crystal	symmetry	case	method	remark	surface energy σ [J/m2]
Cs2PdH2	Pnnm	(001) surface, 8.1 Å film	optB88-vdW	doubtful: it includes the strain energy of another functional's geometry	0.3